Calculated properties

hydroxyl-terminated wurtzite ZnO(0001) with bridging OH at a surface density of 5.6 nm⁻², surface O atom (bonded to H and 2 Zn; accepting an H bond from O; 0.3 Å above the adsorbate-free surface's top heavy atom) beside reacted acetylacetone (enol) (split into C5H7O2 (on Zn) and H (on O)), coverage 0.92 per nm² / r2SCAN ΔSCF on r2SCAN+rVV10 geometries (remark: the slab has an unscreened polarization field; other products may be lower) / final-state component of the O 1s CLS (referenced to the substrate line) 1.10 eV